DFT results

Formula & System & Method & Remark & Reaction energy per molecule (from the uncoated surface and the gas, negative if favourable) [eV] \\
\hline
bare GeO$_{2}$(110) in the rutile structure & ordered monolayer of the thiol C6H6S (R-SH → RS* + H*, R = phenyl, H* on a surface anion), 4.2 molecules per nm², 3 per cell & optB88-vdW on rev-vdW-DF2 geometries & not checked against measurements; sensitive to the slab's thickness; not every molecule is bonded to the surface; protons moved, so the layer isn't quite the equation's product & -1.51 \\